Simulation summary

With TM, we obtain for Al2Ti in #191 a density of states within about 0.2 eV of the Fermi level of 0.970 states/eV per atom and a mean Fermi velocity of 2.626 10⁵ m/s.

Calculations on Pt5Al in P-62m with r²SCAN yield a density of states within about 0.2 eV of the Fermi level of 0.887 states/eV per atom.